Simulation summary

Formula  Space group  Functional  Result
Zr2Fe3Ge  P63/mmc  r2SCAN  density 7.75 g/cm³; energy above competing phases 40 meV/atom; cohesive energy 5.27 eV/atom; states at Fermi level 0.45 per eV per atom
CdMg2O6W  P2_1, No. 4  an optimally tuned hybrid (PBE-based, with a spin-orbit correction)  calculated excess of the least direct gap over the band gap, by the optimally tuned hybrid 0.09 eV
(103) AlH2Sc2 surface  I4/mmm, No. 139  r2SCAN  surface energy 1.30 J/m2
AlTaO4  Pbcn  evGW0  calculated band gap 5.80 eV